DFT results

formula; space group; method; remark; energy of mixing from Sn2GeSiO8 and Hf2GeSiO8 in the C2/m structure [meV/atom]
triclinic Ge1 Hf1 O8 Si1 Sn1; No. 2; DFT-PBEsol; doubtful: it includes the strain energy of another functional's geometry; 9.249